| Formula | Case | Functional | IAO-derived charge on the germanium atom [e] | Intrinsic atomic orbital charge on the maltolate ligand [e] | IAO group charge averaged over the hydroxide ligands [e] | Highest IAO charge on any H atom [e] |
|---|---|---|---|---|---|---|
| [Ge(C6H5O3)(OH)4]- (solvent: water) | octahedral, singlet, ligand bound by 1 carbonyl O and 1 phenolic O; ligand, in any protonation state: maltolate | ωB97M-V/SMD//B3LYP-D4 with no outer waters | 1.65 | -0.42 | -0.56 | 0.385 |